Formula & Space group & Theory & Absorption of a small sphere in water (400 to 700 nm) [μm²/μm³] & Absorption of a small sphere in water (700 to 1350 nm) [μm²/μm³] \\
\hline
CuAgIn$_{2}$ intermetallic & Amm2 & r2SCAN meta-GGA & 9.9 & 2.3 \\
ScHfZn$_{2}$ intermetallic & P4/mmm & r2SCAN meta-GGA & 15 & 4.4 \\
VMoB$_{4}$ (vanadium molybdenum boride) & Immm & r2SCAN meta-GGA & 18 & 2.6 \\
La$_{2}$Pd$_{2}$Ge (lanthanum palladium germanide) & Immm & r2SCAN meta-GGA & 16 & 4.9 \\
La$_{2}$Ru$_{3}$Ir intermetallic & R$\bar{3}$m & r2SCAN meta-GGA & 13 & 2.6 \\
LaCuIn & P-62m & r2SCAN meta-GGA & 17 & 4.6 \\
SrLaAuSi$_{3}$ (strontium lanthanum gold silicide) & Fmmm & r2SCAN meta-GGA & 12 & 5.9 \\
Sr$_{3}$Au$_{4}$Al$_{4}$ intermetallic & I$\bar{4}$3m & r2SCAN meta-GGA & 23 & 5.5 \\
Sr$_{3}$CaZn$_{8}$ intermetallic & R3m & r2SCAN meta-GGA & 29 & 2.7 \\
V2FeCo9 & P4/mmm & r2SCAN meta-GGA & 9.1 & 2.6 \\
La$_{5}$RuSn$_{2}$ intermetallic & Pbam & r2SCAN meta-GGA & 15 & 5.6 \\
MgHfSb (magnesium hafnium antimonide) & P4/nmm & r2SCAN meta-GGA & 7.5 & 2.7 \\